{"compound": "amorphous multicomponent oxide with In, Ga and Zn cations in a mole ratio of 1:3:2", "system": "O atom (bonded to 2 In and 1 Ga; to 2 In and 2 Ga without the defect; 3.89 Å from the defect) at an O vacancy holding one H (charge -1; as H on metal; the missing O was bonded to 2 Ga and 1 Zn; nearest metals Ga at 1.5 Å, Ga at 1.6 Å, Zn at 2.0 Å, Ga at 3.5 Å and Zn at 3.5 Å)", "method": "LAK on r2SCAN geometries", "remark": "such values missed their lab check; a learned potential made the glass; metals trap two of the electrons, and in HSE06 such forms are almost never as stable as charge +1; the sign means little, as η is near 1", "quadrupole coupling C_Q of ¹⁷O [MHz]": -3.36}
{"compound": "amorphous ternary oxide containing gallium and zinc in a mole ratio of 2 to 1", "system": "O atom (bonded to 3 Ga; 2.87 Å from the defect) at an O vacancy holding one H (charge +1; as H on metal; the missing O was bonded to 3 Ga; nearest metals Ga at 1.8 Å, Ga at 1.9 Å, Ga at 2.8 Å, Ga at 3.5 Å and Ga at 3.7 Å)", "method": "LAK on r2SCAN geometries", "remark": "such values missed their lab check; a learned potential made the glass; includes a lasting rearrangement of the glass", "quadrupole coupling C_Q of ¹⁷O [MHz]": 6.28}
{"compound": "α-Ga2O3 (R-3c) with Ce on 3.12% of the Ga sites (1.3×10²¹ cm⁻³)", "system": "periodic array of neutral dopants, at the undoped r2SCAN lattice, no spin-orbit coupling", "method": "HSE06 on r2SCAN geometries", "remark": "not checked against measurements; the valence band edge is ill-defined", "theoretical mean energy of the minority-spin impurity band in the gap (above the valence band edge) [eV]": 0.20, "theoretical bottom of the minority-spin impurity band in the gap (above the valence band edge) [eV]": 0.05, "theoretical top of the minority-spin impurity band in the gap (above the valence band edge) [eV]": 0.30, "filling of the minority-spin impurity band in the gap [%]": 100, "share on Ce of the minority-spin impurity band in the gap [%]": 8, "share on Ce's neighbors of the minority-spin impurity band in the gap [%]": 48}
{"compound": "EtOH/Cu(110) (clean surface)", "system": "adsorbed without dissociation, 0.93/nm²", "method": "vdW-DF2", "remark": "the same calculation in r2SCAN+rVV10 missed its lab check", "adsorption energy (negative if bound) [eV]": -0.54}
{"compound": "bare Mo(110)", "system": "Cl atom (bonded to Si, and to Mo of the surface; one of 2 alike) of intact adsorbed SiMeCl3, coverage 0.89 per nm²", "method": "RPBE ΔSCF on r2SCAN+rVV10 geometries", "remark": "its lab check passed, but had no case like this; at best metastable, as a reacted form is lower", "core-level Cl 2p3/2 binding energy (from the Fermi level, calibrated to one measured line) [eV]": 200.57}
{"compound": "interstitial H in amorphous In-Sn oxide (In:Sn = 5:1)", "system": "mean over samples", "method": "r2SCAN + transition-state theory", "remark": "a learned potential made the glass; the activation energy is too high, to judge by measurements on In-Ga-Zn oxides", "activation energy of the defect's diffusivity (charge +1, 100 to 400 °C) [eV]": 1.31}
{"compound": "alpha-Al2O3", "space_group": "R-3c", "system": "defect pair of chlorine at the oxygen position and zirconium at the aluminum position, lowest-energy structure taken separately for each charge", "method": "DD-r2SCAN", "remark": "the spin is unsure; not checked against measurements", "transition level above valence band (+1/0) [eV]": 7.79, "pressure coefficient of the transition level's height above the valence band (+1/0) [meV/GPa]": 13, "pressure coefficient of the transition level's depth below the conduction band (+1/0) [meV/GPa]": 37}
{"compound": "the reaction Rh(CH2CHCH2)(CO)2* + H* → Rh(CO)2* + CH3CHCH2* on Rh(100)", "method": "harmonic transition-state theory on r2SCAN+rVV10//rev-vdW-DF2", "remark": "the same calculation in rev-vdW-DF2 missed its lab check on barriers; the saddle is only one stage's, and another may be higher; DFT didn't follow the whole path", "log10 of the forward rate constant in s⁻¹ (200 °C, per site at unit coverages)": 3.8, "log10 of the forward rate constant in s⁻¹ (300 °C, per site at unit coverages)": 5.5, "log10 of the forward rate constant in s⁻¹ (400 °C, per site at unit coverages)": 6.7, "log10 of the backward rate constant in s⁻¹ (300 °C, per site at unit coverages)": 7.0}